1. CrVPt2Cd2 [Cm]: r2SCAN D(E) averaged from about 0.4 eV below to about 0.4 eV above EF 0.715 states/eV per atom, maximum local spin moment 3.604 Bohr magnetons
2. TaNb2N3 [Cmmm]: PBE D(E) averaged from about 0.4 eV below to about 0.4 eV above EF 0.478 states/eV per atom
3. Na5Pb2O6 [P-31m]: PBE D(E) averaged from about 0.4 eV below to about 0.4 eV above EF 0.124 states/eV per atom
4. ZrWN2 [P-6]: r2SCAN D(E) averaged from about 0.4 eV below to about 0.4 eV above EF 0.151 states/eV per atom
5. ordered MoSe0.25Te1.75 [Pm], +0.5% [100] uniaxial strain: PBE+D3(BJ) D(E) averaged from about 0.4 eV below to about 0.4 eV above EF 0.375 states/eV per atom, elastic strain energy 0.177 meV atom⁻¹, uniaxial stress (tension positive) 0.568 GPa
6. Ta2Nb2VMoN6 [P-6], +2% [0001] uniaxial strain: PBE D(E) averaged from about 0.4 eV below to about 0.4 eV above EF 0.369 states/eV per atom
7. NbWMo2S8 [Cm]: LDA (remark: doubtful: the average over energy may be far from the value at the Fermi level itself, and can even change the other way) D(E) averaged from about 0.4 eV below to about 0.4 eV above EF 0.235 states/eV per atom
8. MgRuO3 [Pnma]: r2SCAN+rVV10 D(E) averaged from about 0.4 eV below to about 0.4 eV above EF 0.355 states/eV per atom, spin polarization near EF -79.64 %, maximum local spin moment 1.470 Bohr magnetons
9. Pb6C5Ge [P3m1]: rev-vdW-DF2 (remark: doubtful: the average over energy may be far from the value at the Fermi level itself, and can even change the other way) D(E) averaged from about 0.4 eV below to about 0.4 eV above EF 0.197 states/eV per atom
10. L12 MnPt3, magnetic moments reversed on every other (001) plane: PBEsol D(E) averaged from about 0.4 eV below to about 0.4 eV above EF 0.895 states/eV per atom, maximum local spin moment 3.559 Bohr magnetons, E − EFM (FM-initialized reference) 29.78 meV per Mn atom [experiment: MnPt3 (Pm-3m): ordered moment 3.6 μB (for Mn)]
11. WMo2N3 [P6_3/mmc], external pressure of 2.5 GPa: PBEsol D(E) averaged from about 0.4 eV below to about 0.4 eV above EF 0.447 states/eV per atom
12. Ru5Pt [Pmmn], +1.5% biaxial strain in the (001) plane: PBEsol D(E) averaged from about 0.4 eV below to about 0.4 eV above EF 0.965 states/eV per atom, elastic strain energy 12.21 meV atom⁻¹, ⟨σ∥⟩ (tension positive) 9.553 GPa
13. Hf3WO8 [Amm2]: r2SCAN (remark: doubtful) D(E) averaged from about 0.4 eV below to about 0.4 eV above EF 0.351 states/eV per atom
14. RhIr3O8 [Cmmm], strained +2.25% in shear between [001] and [010]: PBE D(E) averaged from about 0.4 eV below to about 0.4 eV above EF 0.492 states/eV per atom, elastic strain energy 1.800 meV atom⁻¹, shearing stress (τ) 2.361 GPa
15. LuPtBi [P-43m]: r2SCAN (remark: doubtful) D(E) averaged from about 0.4 eV below to about 0.4 eV above EF 0.543 states/eV per atom
16. TaRe2SnSe3S5 [P3m1]: rVV10 D(E) averaged from about 0.4 eV below to about 0.4 eV above EF 0.597 states/eV per atom, maximum local spin moment 0.002 Bohr magnetons